Calculated properties

| crystal | system | theory | remark | result |
|---|---|---|---|---|
| clean, OH-free siloxane surface of α-quartz SiO2(0001) | reaction N2H4 → NHNH2* + H* (dissociative adsorption), simulation box cross-sectional area: 1.44 nm2 | r2SCAN+rVV10 | this method missed its lab check on barriers; another bond may react more easily; may be largely strain; the saddle covers only part of the step; the saddle may be that of another motion | reaction barrier with respect to the adsorbed initial state 2.56 eV; ΔE‡ relative to separated reactants 2.16 eV |
| Ge(111), with one H on each top Ge atom | etch step (*Ge)SiF3 + F(g) → *Ge• + SiF4(g) (F• breaking the last Si-Ge back bond, from the Si side), 1.25 nm² cell | r2SCAN+rVV10 | this method missed its lab check on barriers; no saddle was found; semilocal DFT tends to lower or remove radicals' barriers | activation barrier from the start of the path 0.00 eV |
| H-terminated Si(110) (one H per surface Si atom) | etch step (*Si)(*SiH)2SiH + F(g) → (*Si)(*SiH)2Si• + HF(g) (F• taking H), simulation box with 1.25 nm² in-plane area | r2SCAN+rVV10 | this method missed its lab check on barriers; a lower path may exist; no saddle was found; semilocal DFT tends to lower or remove radicals' barriers | ΔE‡ relative to the initial state of the path 0.00 eV; effective activation energy E_a,eff (largest rise from any state to any subsequent state, desorption included) 0.20 eV |